DFT results

MgCdZn₂Se₂S₂ (C2, #5), -2.25% equibiaxial strain in (001) by DFT (r2SCAN) -> volume 22.8 Å³/atom
NbRh2Cu (P4/mmm), on the lattice of ZrRh2Cu by hybrid DFT (HSE06) -> computed band gap 0.00 eV
ordered Si₀.₅Sn₀.₅ (P6₃mc, #186), +1% equibiaxial strain in (0001) by PET-OMAD-S (machine-learned potential) -> lowest optical phonon at the zone centre (negative if imaginary) 27.21 cm⁻¹
Lu₂AsBi (R3̄m, #166), (0001) biaxial strain, ε_∥ = +2.4%, ε_⊥ = 0 by CHGNet 0.3.0 (machine-learned potential) -> energy relative to the unstrained cell 9.815 meV/atom, mean in-plane stress, positive in tension 2.344 GPa
L12 TiPd3 (Pm-3m), +0.75% biaxial strain in the (111) plane by HISS (remark: doubtful: the average over energy may be far from the value at the Fermi level itself, and can even change the other way) -> density of states within about 0.2 eV of the Fermi level 0.301 states/eV per atom
Cu₂HgSiSe₄ (I4̄2m, #121) by hybrid DFT (HSE06) -> computed band gap 0.95 eV
Zr₂TiCu (P4/mmm, #123) by DFT (r2SCAN) -> phonon-limited resistivity at 300 K 42.6 μΩ cm
AlB2-type HfB2 (P6/mmm) by HSEsol+SOC -> computed band gap 0.00 eV; vs experiment: band gap = 0 eV (a metal, no gap)
CdPSeS₂ (C2/m, #12) by HSE06+D3 -> lowest optical phonon at the zone centre (negative if imaginary) 22.29 cm⁻¹
ordered ZnS₀.₅Te₀.₅ (P3m1, #156) by Stillinger-Weber (force field) -> volume 24.3 Å³/atom
half-Heusler NbIrGe by WC -> formation energy -0.62 eV/atom
Ta₂CB (P3̄m1, #164) by HSEsol+SOC -> computed band gap 0.00 eV